Calculated properties

1. wurtzite Al0.75Sc0.25N with Zn on 4.17% of the cation sites and O on 4.17% of the anion sites, relaxed lattice parameters and positions (zero stress), one Al34Sc12Zn2N46O2 SQS, no configurational averaging: r²SCAN+rVV10 effective coordination number of Al 4.0, mean bond length of aluminum atoms 1.898 angstrom, effective coordination number of Sc 4.0, mean bond length of scandium atoms 2.071 angstrom, effective coordination number of Zn 3.7, mean bond length of zinc atoms 2.025 angstrom